First-principles data

rhombohedral AlGa2ScO6 in #146, +1.2% axial strain in the [0001] direction by DFT-PBE -> CBM effective mass 0.38 mₑ